First-principles data

LAK ΔSCF on r²SCAN geometries run on low-density non-crystalline InGaZnO₄ (mass density 5.53 g/cm³), nearest metal to an H on metal at interstitial H (charge -1) (remark: not checked against measurements; a learned potential made the glass; without the cell's charged background, about 0.2 eV higher per unit of positive charge; some sites include a lasting rearrangement of the glass; most sites probably have a lower form) finished: lower end of the range of Zn 2p binding-energy shifts ΔEb at 15 Zn sites (zero at the Zn mean of the film without defects) = -0.51 eV, Zn 2p core-level binding energy shift relative to the Zn average in the defect-free film (maximum over 15 sites where the atom is Zn) = 0.56 eV, ΔEB(Zn 2p) averaged over the 8 sites with a first coordination shell of 3 O and 1 H, measured from the mean Zn value in the film without defects = -0.16 eV, ΔEB(Zn 2p) averaged over the 6 sites with a first coordination shell of 4 O and 1 H, measured from the mean Zn value in the film without defects = 0.08 eV
HSE06 run on C-type scandium oxide, Zr-for-Sc substitution, 8a site, CN = 6 (O), d_avg = 2.12 Å (remark: less sure for a partly filled d or f shell; a charge may not be stable; the host's gap may be too narrow; this method missed its lab check) finished: trap level Et − Ev (1+/0) = 5.09 eV, trap depth Ec − Et (1+/0) = 0.62 eV, trap level Et − Ev (0/1−) = 5.26 eV, trap depth Ec − Et (0/1−) = 0.45 eV
PBEsol on HSE06 geometries run on (110) silicon with HfO₂ over an interlayer of SiO₂, model's 4 Si atoms bonded to three Si and one H in the Si in a stack (remark: atoms' shifts narrowly missed their lab check; one small model of the interface; the frozen core made Si's shifts 12% too large in test molecules) finished: mean initial-state Si 2p BE shift vs. the mean line inside the Si = -0.45 eV, minimum initial-state ΔBE(Si 2p) vs. mean line in the Si interior = -0.68 eV, Si 2p ΔBE_max (initial state, vs. Si-interior mean) = -0.20 eV
optB88-vdW//rev-vdW-DF2 run on CH₃C(CH₃)CHC(CH₃)CH₃/Ru(0001) (remark: the same calculation in rev-vdW-DF2 missed its lab check; some starts fell apart, so it may be short-lived) finished: formation energy relative to CH₄(g) and H₂(g) = 3.84 eV
BEEF-vdW on rev-vdW-DF2 geometries run on pristine α-Al₂O₃(0001), ordered monolayer of the phosphonic acid C8H19O3P (R-PO(OH)2 → RPO3H* + H*, R = octyl, H* on a surface anion), Γ = 2.56 molecules nm⁻², 1/cell (remark: this kind of calculation missed its lab check; such changes were mostly too negative; protons moved, so the layer isn't quite the equation's product; includes a rearrangement of the surface) finished: ΔWF upon coating (vacuum-level offset, band bending not included) = -0.29 eV
PBEsol run on O_i at the CoSi₂(111)/Ti(0001) CSL interface (Si-terminated CoSi₂), one impurity atom per 0.86 nm², near-coincidence match of 7:12 surface cells, in-plane rotation 10.9°, misfit accommodated by straining the titanium -2.2% and -2.2% (remark: the same calculation in r2SCAN missed its lab check; an idealized interface, with no sites tried inside the Ti; the partner has distorted; the fracture surfaces are metastable; the interface was relaxed in a higher electronic state; the conductor would break within itself first) finished: change in Griffith work of interfacial separation per solute atom (Rice-Wang, negative if embrittling), solute on the CoSi₂ fracture surface = 3.27 eV
ωB97X-D3(BJ) run on gaseous CH2F, name: fluoromethyl radical finished: harmonic vibrational frequency of mode 1 of 6 (ascending order) = 553 cm⁻¹, harmonic vibrational frequency of mode 2 of 6 (ascending order) = 1181 cm⁻¹, harmonic vibrational frequency of mode 3 of 6 (ascending order) = 1206 cm⁻¹, harmonic vibrational frequency of mode 4 of 6 (ascending order) = 1475 cm⁻¹, harmonic vibrational frequency of mode 5 of 6 (ascending order) = 3154 cm⁻¹, harmonic vibrational frequency of mode 6 of 6 (ascending order) = 3308 cm⁻¹
r²SCAN with half a core hole run on amorphous In-Zn oxide (In:Zn = 1:1), mean spectrum of 8 random O atoms, defect-free, quenched sample 4, 1 eV broadening, energy scale calibrated to ZnO's measured peak (remark: such values missed their lab check; a learned potential made the glass) finished: oxygen K-edge XAS onset (0.25 Mb cross-section threshold) = 531.42 eV, normalized first moment of the O K-edge XAS spectrum over 528–548 eV = 538.41 eV, energy of the 1st of 2 peaks in the oxygen K-edge X-ray absorption spectrum = 534.1 eV, E_peak (O K-edge XAS, 2nd of 2 peaks) = 536.8 eV
HSE06 run on F on Se's site beside a vacancy of Se across the layer in free-standing monolayer 2H-WSe2 (remark: such sites, shapes and spins missed their lab check) finished: total spin moment, charge state +1 = 0.0 μB, nearest-neighbor F–W distance in charge state +1 = 2.18 angstrom, Bader charge of F for the defect in charge state +1 = -0.73 e, total spin moment, charge state 0 = 1 μB, nearest-neighbor F–W distance in charge state 0 = 2.17 angstrom, Bader charge of F for the defect in charge state 0 = -0.74 e
rev-vdW-DF2 run on Sc(cyclo[CCHCHCHCH])Cp adsorbed on Al/Sc-terminated Al3Sc(111) finished: net QTAIM charge on the adsorbate = -0.51 e, work function change upon adsorption at one adsorbate per 2.03 nm² = -0.57 eV, top harmonic vibrational frequency of the adsorbed species = 3151 cm⁻¹
ωB97M-V//ωB97X-D3(BJ) run on gaseous Ru(MeCp)H⁻, doublet, anion of: hydrido(methylcyclopentadienyl)ruthenium (remark: a ground state's spin is unsure) finished: ΔE_elec (quartet − doublet) = 0.10 eV
HSE06 on r²SCAN geometries run on amorphous indium gallium zinc oxide with an atomic ratio of In:Ga:Zn = 1:3:2, O atom (bonded to 1 In, 1 Ga and 1 Zn; 2.54 Å from the defect) at an O vacancy holding two H (charge +2; as one H on metal and a hydroxyl; the missing O was bonded to 2 In, 1 Ga and 1 Zn; nearest metals Ga at 1.7 Å, In at 2.2 Å, Zn at 2.6 Å, In at 2.7 Å and Ga at 3.7 Å) (remark: such values missed their lab check; a learned potential made the glass) finished: C_Q(¹⁷O) = 5.21 MHz
HSE06 run on zircon-type ZrSiO₄, Y-for-Zr substitution, global-minimum configuration found for each charge state (remark: the supercell may bias an open shell's anisotropy; not checked against measurements) finished: formation enthalpy change ΔHf of the defect (q = +1, EF = E_VBM) at -1.5% hydrostatic volumetric strain = 210 meV, formation enthalpy change ΔHf of the defect (q = +1, EF = E_VBM) at +1.5% hydrostatic volumetric strain = -210 meV, change in defect formation energy at -2% biaxial strain in the (001) plane for charge state +1, with the Fermi level at the VBM = 314 meV, change in defect formation energy at +2% biaxial strain in the (001) plane for charge state +1, with the Fermi level at the VBM = -296 meV, formation enthalpy change of the defect in charge state +1 with uniaxial loading along [100] to -1% strain, preferred orientation, Fermi energy at the valence-band edge = 65 meV, formation enthalpy change of the defect in charge state +1 with uniaxial loading along [100] to +1% strain, preferred orientation, Fermi energy at the valence-band edge = -89 meV
HSE06 run on α-quartz silica, B-for-Si substitution, N↑ − N↓ equivalent to 1 μB at q = 0 and 0 μB at q = -1 (remark: one vibration describes it poorly; such values missed their lab check) finished: SHR in charge state 0, from the geometry of charge state -1 = 29, ħΩ (charge 0, 0/-1 configuration coordinate) = 28 meV, SHR in charge state -1, from the geometry of charge state 0 = 36, ħΩ (charge -1, 0/-1 configuration coordinate) = 67 meV, emission FWHM at 0 K for electron capture in charge state 0 = 0.61 eV
r²SCAN+rVV10 run on isolated slab with 8 metal-atom layers built from bulk P42/nmc ZrO₂ in the (112) orientation, 1 adsorbed HCl per face per 37 Å² surface unit cell, indices based on a 3.6 × 3.6 × 5.2 Å unit cell (remark: the same calculation in HSE06 missed its lab check; it may have no barrier to the lower form; sensitive to the arrangement of H; only metastable; the k-mesh can miss a band edge) finished: E_vac − E_VBM(bulk) on the side with the higher vacuum level = 8.86 eV, ionization energy from the bulk VBM at the surface with the lower vacuum level = 8.62 eV
HSE06 run on wurtzite aluminum nitride (space group P6₃mc, No. 186), Ru-for-Al substitution, N↑ − N↓ equivalent to 1 μB at q = +2 and 0 μB at q = +1 (remark: from an extrapolated curve; such barriers missed their lab check, and real ones can be far lower) finished: height of the crossing point above the initial-state minimum in the configuration coordinate diagram, hole capture at q = +1 = 0.03 eV
ωB97M-V//ωB97X-D3(BJ) run on gaseous MoCl3(OMe), name: trichloro(methoxo)molybdenum (remark: not checked against measurements) finished: VIE = 8.59 eV, IP_ad = 8.21 eV, EA_vert = 1.47 eV, electron affinity E(optimized neutral) − E(optimized anion) = 2.48 eV, VDE (anion) = 3.36 eV
ωB97X-D3(BJ) run on gas-phase transition state leading from CH₃C(O)OH and cyclic CH₂SiH₂CH₂SiH₂ to CH₃SiH₂CH₂SiH₂OC(CH₃)O, singlet path; second reactant: a molecular model of a carbosilane ring of two Si; surface modeled: a low-k organosilicate finished: d(Si–O) of the forming bond = 2.01 angstrom, Si–O Mayer bond order (forming bond) = 0.58
r2SCAN run on amorphous indium zinc oxide with an atomic In:Zn ratio of 1:3, O atom (neighbours Zn at 1.90 Å (which has 4 O), Zn at 1.95 Å (3 O), Zn at 2.03 Å (5 O), Zn at 2.06 Å (5 O); 3.19 Å from the defect) at an O vacancy holding one H (charge -1; as H on metal; the missing O was bonded to 1 In and 3 Zn; nearest metals Zn at 1.9 Å, Zn at 2.0 Å, Zn at 2.1 Å, In at 2.1 Å and Zn at 3.0 Å) (remark: such values missed their lab check; a learned potential made the glass; it may ionize in a larger cell; metals trap two of the electrons, and in HSE06 such forms are almost never as stable as charge +1) finished: C_Q(¹⁷O) = -2.10 MHz, electric field gradient asymmetry parameter = 0.18
PBEsol run on missing nickel atom on the L12 Ni₃Si(110) surface terminated by both nickel and silicon, without reconstruction, thermodynamically most stable termination (remark: the same calculation in r2SCAN missed its lab check on pure metals' adatoms; a lower path may exist) finished: barrier height for migration crosswise to [001] = 1.94 eV, diffusion activation energy Q = E_f + Em across [001], stoichiometric crystal at 300 °C = 2.44 eV
PBEsol run on Ag_4/CH₃–Si(111) (one CH₃ on each top-layer Si atom), lowest total energy among the structures sampled, no cluster-surface reaction (remark: the same calculation in r2SCAN+rVV10 missed its lab check) finished: Eb = [n E_adatom/slab − E_cluster/slab − (n − 1) E_slab]/n = 1.32 eV, adatom detachment energy (one atom, final state an isolated adatom) = 2.17 eV, energy per metal atom referenced to the bulk phase of the metal = 1.63 eV, energy released per atom on forming the adsorbed cluster from free gas-phase atoms (positive if exothermic) = 1.46 eV, splitting energy into 2-atom + 2-atom adsorbed clusters = 1.26 eV
RPBE + dilute-defect thermodynamics run on Al₂La (space group Fd3̄m, No. 227), La self-interstitial, interstitial void site, not a split interstitial, lowest-energy configuration found (remark: not checked against measurements) finished: E_f^eff (300 °C, stoichiometric) = 5.53 eV, apparent activation energy of defect formation at 300 °C for a 0.2 at.% Al excess = 6.57 eV, apparent activation energy of defect formation at 300 °C for a 0.2 at.% La excess = 4.37 eV
LAK on r²SCAN geometries run on amorphous indium gallium zinc oxide with an atomic ratio of In:Ga:Zn = 3:1:1, In atom (bonded to 5 O at 2.09 to 2.36 Å), quenched structure 4, no defects (remark: such values missed their lab check, which had only other elements; a learned potential made the glass) finished: ¹¹⁵In quadrupolar coupling constant C_Q = 122 MHz
PBEsol + defect scattering theory run on CoSi₂ (cobalt disilicide) (space group Fm3̄m, No. 225), Mg-for-Co substitution (remark: not checked against measurements) finished: Δρ0/c in the dilute limit = 11.5 μΩ cm per at.%
r²SCAN + one-dimensional multiphonon theory with HSE06 coupling run on monoclinic hafnium oxide (space group P2₁/c, No. 14), Na-for-Hf substitution, N↑ − N↓ equivalent to 2 μB at q = +1 and 1 μB at q = 0 (remark: the same atoms are lower as another defect; one charge would lose its carrier to a band; the host also self-traps holes; from an extrapolated curve; near or past the s-wave limit, so it only shows fast capture; such values missed their lab check badly, and real capture can be far faster) finished: σp(T = 300 K) for direct multiphonon capture of a hole at a defect of charge 0 = 3.4e-18 cm²
scalar-relativistic r²SCAN run on an isolated pair of neutral Cu and Pb atoms, lowest electronic state found, relative to the separate atoms (remark: not checked against measurements; lacks spin-orbit coupling, which matters here) finished: interaction energy at a separation of 1.6 Å = 11.47 eV, interaction energy at a separation of 1.8 Å = 3.094 eV, interaction energy at a separation of 2 Å = -0.389 eV, interaction energy at a separation of 2.2 Å = -1.738 eV
harmonic transition-state theory on rev-vdW-DF2 run on reaction Cu(dmap)2* → Cu(dmap)* + dmap* on Al-terminated θ-CuAl2(001) precovered with 15.9 Al per nm², 1.83 nm² cell, dmap: 1-dimethylamino-2-propoxide (remark: this method missed its lab check on clean surfaces' barriers; the surface itself rearranges; may be too fast, as any rise to the separated fragments isn't counted) finished: base-10 logarithm of the reactive sticking coefficient at 300 °C = 0.0
PBEsol on rescaled r²SCAN geometries run on Ta (tantalum) (space group Im3̄m, No. 229), freestanding 0.83-nm-diameter nanowire oriented along the [110] direction, 14 atoms in one repeat length (remark: this method missed its lab check on elements' work functions) finished: work function = 3.52 eV
RPBE on rescaled PBEsol geometries run on CoAl (cobalt aluminide) (space group Pm3̄m, No. 221), freestanding 0.45-nm-diameter nanowire oriented along the [100] direction, 4-atom Al₂Co₂ repeat unit (remark: not checked against measurements) finished: E − E_bulk per atom at 0 K = 1.518 eV/atom, (E − E_bulk)/A at 0 K (A the nominal surface area) = 2.35 J/m2
r2SCAN run on amorphous indium gallium zinc oxide with an atomic ratio of In:Ga:Zn = 4:2:3, Zn atom (bonded to 4 O; 2.69 Å from the defect) at interstitial H (charge +1; as a hydroxyl; nearest metals Ga at 2.4 Å, Zn at 2.5 Å, In at 2.5 Å, Zn at 2.7 Å and In at 2.7 Å) (remark: not checked against measurements; a learned potential made the glass; without the cell's charged background, about 0.2 eV higher per unit of positive charge; with the core hole its sign may differ) finished: ΔEB(Zn 1s, initial state) with respect to the pristine-film Zn average = 0.24 eV, defect-induced initial-state shift in the Zn 1s binding energy of the same atom = 0.03 eV
ωB97M-V//ωB97X-D3(BJ) run on the gas-phase dissociative electron attachment e⁻ + ZnMe(SMe) → ZnMe⁻ + SMe (remark: not checked against measurements) finished: thermodynamic threshold energy at 0 K = 2.58 eV
r2SCAN run on amorphous indium zinc oxide with an atomic In:Zn ratio of 5:1, O atom (bonded to 3 In and 1 Zn; 3.64 Å from the defect) at an O vacancy (charge +2; the missing O was bonded to 4 In; nearest metals In at 2.1 Å, In at 2.2 Å, In at 2.3 Å, In at 2.3 Å and In at 3.4 Å) (remark: such values missed their lab check; a learned potential made the glass; includes a lasting rearrangement of the glass) finished: C_Q(¹⁷O) = -2.35 MHz, electric field gradient asymmetry parameter = 0.37